Q: What does rev-vdW-DF2+SOC give for theta-MnN (I4/mmm, no. 139) (biaxially strained by +2.4% in the (001) plane)?
A: The density of states within about 0.4 eV of the Fermi level is 0.456 states/eV per atom, the largest spin moment on one atom is 3.197 μB and the largest orbital moment on one atom, in size is 0.004 μB.
In the lab, unstrained MnN (θ, tetragonally distorted rocksalt, I4/mmm) shows an ordered moment of 3.3 μB (for Mn, 298 K, neutron powder diffraction).

Q: What does BLYP give for Mn₇S₃Te₄ (Imm2, no. 44) (remark: not the ground state)?
A: The density of states within about 0.4 eV of the Fermi level is 0.613 states/eV per atom, the spin polarisation near the Fermi level is -63.38 % and the largest spin moment on one atom is 4.544 μB.

Task: estimate the LAK result for NbW₃ (P4/mmm, no. 123).
Answer: density of states within about 0.4 eV of the Fermi level 0.366 states/eV per atom

Q: What does DFT-r2SCAN give for K3Ga3S3Te2Se (P31m)?
A: The density of states within about 0.4 eV of the Fermi level is 0.784 states/eV per atom.

Q: What does BEEF-vdW give for Ba2SrCa7Mg2 (I4mm)?
A: The density of states within about 0.4 eV of the Fermi level is 1.265 states/eV per atom.

Task: estimate the N12 result for Ag4O3 (I41/amd).
Answer: density of states within about 0.4 eV of the Fermi level 0.430 states/eV per atom

Task: estimate the BLYP result for La₆N₂Se₃S (C2, no. 5).
Answer: density of states within about 0.4 eV of the Fermi level 0.468 states/eV per atom

Q: What does r²SCAN+rVV10 give for BaSr₃Ga₄Si₄ (P-6m2, no. 187)?
A: The density of states within about 0.4 eV of the Fermi level is 0.357 states/eV per atom.

Task: estimate the r²SCAN+rVV10 result for Mg3Zn2Sn (P4/mmm) (remark: doubtful).
Answer: density of states within about 0.4 eV of the Fermi level 0.310 states/eV per atom

Task: estimate the DFT-r2SCAN result for Mn4Zn3GaSi4 (Amm2).
Answer: density of states within about 0.4 eV of the Fermi level 0.348 states/eV per atom, spin polarisation near the Fermi level -26.70 % and largest spin moment on one atom 2.370 μB

Q: What does DFT-PBEsol give for MoVC (I-42d, no. 122)?
A: The density of states within about 0.4 eV of the Fermi level is 0.712 states/eV per atom.

Q: What does DFT-HSE06 give for LaHf₂Zn₃In₆ (C2/m, no. 12)?
A: The density of states within about 0.4 eV of the Fermi level is 0.287 states/eV per atom.

Q: What does DFT-PBEsol give for Ga₇NSb₆ (I-4m2, no. 119)?
A: The density of states within about 0.4 eV of the Fermi level is 0.147 states/eV per atom.

Q: What does r²SCAN+D3(BJ) give for GeTe2 (P21/c) (at 6 GPa)?
A: The density of states within about 0.4 eV of the Fermi level is 0.234 states/eV per atom.

Task: estimate the DFT-r2SCAN result for W₂V₃MoCr₂ (I4mm, no. 107).
Answer: density of states within about 0.4 eV of the Fermi level 0.676 states/eV per atom, highest zone-centre vibration of the computed cell 338.8 cm⁻¹ and energy of mixing from WMo2Cr and WV2Cr in the P4mm structure -33.91 meV/atom

Task: estimate the PBEsol+SOC result for MnFeAgAl₃ (I4/mmm, no. 139).
Answer: density of states within about 0.4 eV of the Fermi level 0.717 states/eV per atom, largest spin moment on one atom 1.870 μB and largest orbital moment on one atom, in size 0.034 μB